Simulation summary

Task: estimate the r2SCAN+rVV10 result for RaBaNH in #166.
Answer: formation energy -0.6 eV/atom

Q: What does r2SCAN+rVV10 give for Li3BiTe3 (lithium bismuth telluride) in #161?
A: The formation energy is -0.8 eV/atom.

Q: What does r2SCAN+rVV10 give for RbKI2Br4 in #2?
A: The formation energy is -1.0 eV/atom.

Task: estimate the r2SCAN result for intermetallic LiCuSn2 in #164.
Answer: formation energy -0.1 eV/atom

Task: estimate the r2SCAN+rVV10 result for RbVTeO6 in Ima2.
Answer: formation energy -1.9 eV/atom

Task: estimate the r2SCAN result for strontium pyrotantalate in #36.
Answer: formation energy -3.3 eV/atom

Q: What does r2SCAN+D4 give for hydrogen iodide in #36?
A: The formation energy is 0.0 eV/atom.

Task: estimate the r2SCAN result for Na4Mg2Bi2Sb3 (sodium magnesium bismuth antimonide) in #129.
Answer: formation energy -0.5 eV/atom

Task: estimate the r2SCAN+rVV10 result for Na2MgCdP2 (sodium magnesium cadmium phosphide) in #72.
Answer: formation energy -0.6 eV/atom

Q: What does r2SCAN give for YSbTe in P4/nmm?
A: The formation energy is -1.3 eV/atom.

Q: What does r2SCAN give for CaBeAl2B (calcium beryllium aluminum boride) in #107?
A: The formation energy is -0.2 eV/atom.

Q: What does r2SCAN give for BaInSbO in #31?
A: The formation energy is -1.6 eV/atom.

Q: What does r2SCAN+rVV10 give for Cs2RbYCl6 (cesium rubidium yttrium chloride) in #225?
A: The formation energy is -2.5 eV/atom.

Task: estimate the rev-vdW-DF2 result for CaCu2O3 (calcium copper oxide) in #59.
Answer: formation energy -1.5 eV/atom

Task: estimate the r2SCAN+rVV10 result for Ca2ThP2Br2 in R-3m.
Answer: formation energy -1.9 eV/atom

Q: What does r2SCAN give for TlTaB2O6 in #31?
A: The formation energy is -2.6 eV/atom.